compound; space group; functional; remark; mixing energy relative to PdAgSn4 and PdCuSn4 in the P4/mmm structure [meV per atom]
tetragonal Sn8AgCuPd2; I4/mmm; WC; doubtful: it includes the strain energy of another functional's geometry; 0.468